r2SCAN+U shifted to the HSE06 gap run on triclinic FeMgLu2O6 [P-1] finished: refractive index at long wavelengths = 2.25, electronic permittivity = 5.05, refractive index at 589 nm = 2.41, birefringence at long wavelengths = 0.293, birefringence at 589 nm = 0.429, onset of direct absorption at 1 per μm = 2.93 eV
r2SCAN+U shifted to the HSE06 gap run on monoclinic MoTmO4 [C2/c] finished: refractive index at long wavelengths = 2.28, electronic permittivity = 5.18, refractive index at 589 nm = 2.38, birefringence at long wavelengths = 0.154, birefringence at 589 nm = 0.168, onset of direct absorption at 1 per μm = 2.23 eV
r2SCAN+rVV10 shifted to the HSE06 gap run on orthorhombic TiNaRbS3 [Cmcm] finished: refractive index at long wavelengths = 2.24, electronic permittivity = 5.02, refractive index at 589 nm = 2.48, birefringence at long wavelengths = 0.220, birefringence at 589 nm = 0.403, onset of direct absorption at 1 per μm = 2.46 eV
r2SCAN shifted to the HSE06 gap run on monoclinic TaAmF7 [P2_1/m] finished: refractive index at long wavelengths = 2.33, electronic permittivity = 5.41, refractive index at 589 nm = 0.73, birefringence at long wavelengths = 0.107, birefringence at 589 nm = 0.396, onset of direct absorption at 1 per μm = 1.24 eV
r2SCAN shifted to the HSE06 gap + SOC run on rhombohedral MgBi2Te4 [R-3m] finished: refractive index at long wavelengths = 4.49, electronic permittivity = 20.2, refractive index at 589 nm = 5.20, birefringence at long wavelengths = 0.492, birefringence at 589 nm = 0.869, onset of direct absorption at 1 per μm = 0.46 eV
r2SCAN+rVV10 shifted to the HSE06 gap run on trigonal Hg2AgCs3Cl8 [P-3m1] finished: refractive index at long wavelengths = 1.84, electronic permittivity = 3.37, refractive index at 589 nm = 1.91, birefringence at long wavelengths = 0.066, birefringence at 589 nm = 0.056, onset of direct absorption at 1 per μm = 3.08 eV
r2SCAN+rVV10 shifted to the HSE06 gap run on tetragonal In2BaTe4 [I422] finished: refractive index at long wavelengths = 2.77, electronic permittivity = 7.66, refractive index at 589 nm = 3.20, birefringence at long wavelengths = 0.284, birefringence at 589 nm = 0.414, onset of direct absorption at 1 per μm = 2.37 eV
r2SCAN shifted to the HSE06 gap run on orthorhombic Cs3NaRe6C6N6S8 [Pmna] finished: refractive index at long wavelengths = 2.27, electronic permittivity = 5.14, refractive index at 589 nm = 2.40, birefringence at long wavelengths = 0.033, birefringence at 589 nm = 0.036, Abbe number = 12